Simulation summary

## hcp Ru (P63/mmc), -1% biaxial strain in the (0001) plane
DFT (r2SCAN) results
N(E) within ~0.2 eV of E_F: 0.767 states/eV per atom
mean Fermi speed: 6.904 10⁵ m/s